Simulation summary

wurtzite BeO [P63mc], Zn on Be's site, charge -2
functional: HSE06 (partly with r2SCAN force constants) + T-matrix
remark: not checked against measurements; the defect's scattering is probably a little low; a charged defect's resonance can depend on the cell's size
lowest resonant phonon-scattering frequency (sharp or broad, from the scattering phase shifts): 4.0 THz

o-HfO₂ (Pca21) with 12.5 cation % Y filled layer by layer into adjacent cation planes stacked along [001] and compensating vacancies at 3.12% of the O positions, homogeneous switching via polar/spacer layer exchange, stress-free Hf₂₈Y₄O₆₂ cell
functional: r2SCAN+rVV10
remark: a more distorted form of the stress-free polar phase is lower
volume per cation site (at the transition state): 33.93 Å³
theoretical band gap (at the transition state): 4.2 eV

the reaction Al(N(CH3)2)2(EtCp)* → Al(N(CH3)2)(EtCp)* + N(CH3)2* on Al/Ru-terminated RuAl(110)
functional: rev-vdW-DF2
remark: this method missed its lab check; an adsorbate's ring lies on the surface, and has nearly left its metal
activation barrier from the adsorbed reactant: 1.24 eV

amorphous Si₃N₄ surface terminated with 4.3 NH₂ and 4.3 NH per nm², etch step (*N)2(*NH)Si(NH2) + HF(g) + NH3(g) → (*N)2(*NH)SiF + NH3(g) + NH3(g) (HF replacing NH2, with NH3 as the proton's relay), initial d(Si-N) = 1.71, 1.71, 1.81, 1.85 Å at the reacting Si, 1.71 Å bond broken, cell area 1.16 nm²
functional: rev-vdW-DF2//r2SCAN+rVV10
remark: not checked against measurements; its edge-sharing tetrahedra may be unusually reactive; one patch of a glass that a learned potential made; one site of one small amorphous model; the surface is metastable, as it has a lower form
reaction energy (from the separated reactants to the separated products): -0.89 eV
reaction energy (from the separated reactants to the adsorbed products, before desorption): -1.63 eV
desorption energy of both gaseous products: 0.74 eV

an adlayer of NO on Si/Ti-terminated Ti5Si3(0001), 1.44 nm² cell
functional: rev-vdW-DF2
remark: the program warned about an electronic state
work function (0.7 per nm²): 4.64 eV
work function (1.4 per nm²): 4.73 eV
mean Bader charge per adsorbate (1.4 per nm²): -1.47 e
work function (4.2 per nm²): 5.61 eV
work function (5.6 per nm²): 5.85 eV
mean Bader charge per adsorbate (5.6 per nm²): -1.59 e

a-InGaO (In:Ga = 1:5), Ga atom (bonded to 5 O at 1.93 to 1.95 Å), quenched sample no. 4, free of defects
functional: LAK on r2SCAN geometries
remark: such values missed their lab check; a learned potential made the glass
quadrupole coupling C_Q of ⁷¹Ga: 22.6 MHz

AlAs [F-43m], O on As's site at the As core of the 30° Shockley partial, Burgers vector 1/6⟨112⟩, line along ⟨110⟩, glide plane (111), core structure: glide set, with its core atoms paired along the line, one defect per 16.1 Å of line
functional: HSE06 on r2SCAN geometries
remark: the same calculation in r2SCAN missed its lab check in Si; includes the potential of a charged line, which depends on the cell
binding energy to the dislocation (positive if they attract, Fermi level at mid-gap, charge -1 at the core and +1 in the bulk): 2.02 eV
binding energy to the dislocation (positive if they attract, charge +1): 0.64 eV
binding energy to the dislocation (positive if they attract, charge -1): 2.80 eV

amorphous multicomponent oxide with In, Ga and Zn cations in a mole ratio of 1:4:1, O atom (bonded to 3 Ga; to 1 In and 2 Ga without the defect; 1.63 Å from the defect) at an O vacancy (charge +2; the missing O was bonded to 3 Ga; nearest metals Ga at 1.7 Å, Ga at 2.3 Å, Ga at 2.3 Å, Ga at 3.4 Å and Ga at 3.6 Å)
functional: DFT (r2SCAN)
remark: not checked against measurements; a learned potential made the glass; without the cell's charged background, about 0.2 eV higher per unit of positive charge; with the core hole its sign may differ
initial-state O 1s binding-energy shift (relative to its element's mean in the defect-free film): 0.44 eV
initial-state O 1s binding-energy shift (relative to the same atom without the defect): 0.54 eV

Pt at the coincidence interface of Cu(111) with Ta-terminated trigonal Ta2N(0001), one solute atom per 0.72 nm², matched at 13:9 surface cells, rotated by 13.9°, Ta2N strained by -1.2% and -1.2%
functional: RPBE
remark: not checked against measurements; an idealized interface, with no sites tried inside the Ta2N
segregation energy from a substitutional site in bulk Cu (negative if bound) (most stable site): -0.35 eV

amorphous multicomponent oxide with In, Ga and Zn cations in a mole ratio of 3:2:1, O atom (bonded to 3 In and 1 Zn; 3.00 Å from the defect) at an O vacancy holding one H (charge -1; as H on metal; the missing O was bonded to 2 In, 1 Ga and 1 Zn; nearest metals Ga at 1.6 Å, In at 2.1 Å, In at 2.2 Å, Zn at 2.9 Å and Zn at 3.0 Å)
functional: HSE06 on r2SCAN geometries
remark: such values missed their lab check; a learned potential made the glass; it may ionize in a larger cell; metals trap two of the electrons, and in HSE06 such forms are almost never as stable as charge +1; the sign means little, as η is near 1
quadrupole coupling C_Q of ¹⁷O: 2.83 MHz

HfO₂/SiO₂ on strained Si₀.₇₅Ge₀.₂₅(001) lattice-matched in plane to Si, Si vacancy with added H (charge -1; 2.6 Å into the Si0.75Ge0.25 from the Si0.75Ge0.25/SiO2 interface at the channel's upper face; nearest its centre are H at 0.6 Å, Si at 2.0 Å and Si at 2.2 Å) in a stack
functional: PBEsol on HSE06 geometries
remark: atoms' shifts narrowly missed their lab check; one small model of the interface; the alloy is an ordered stand-in
initial-state Si 2p binding-energy shift caused by the defect (one atom 3.6 Å from the defect's centre, the 2nd highest in value of 3 sorts there): -0.22 eV
initial-state Si 2p binding-energy shift caused by the defect (one atom 3.6 Å from the defect's centre, the highest in value of 3 sorts there): 0.11 eV
initial-state Si 2p binding-energy shift caused by the defect (one atom 3.7 Å from the defect's centre): -0.10 eV
initial-state Ge 2p binding-energy shift caused by the defect (one atom 3.8 Å from the defect's centre): -0.30 eV
initial-state Si 2p binding-energy shift caused by the defect (one atom 3.8 Å from the defect's centre): -0.13 eV
initial-state Si 2p binding-energy shift caused by the defect (one atom 4.2 Å from the defect's centre): -0.41 eV

gas-phase silylation NiCp(NO) + SiH4 → Ni(SiH3)(NO) + CpH
functional: ωB97M-V//ωB97X-D3(BJ)
remark: not checked against measurements; the saddle lies below the separated products; spin-contaminated
activation enthalpy at 298 K (from separated reactants, singlet path): 158.5 kJ/mol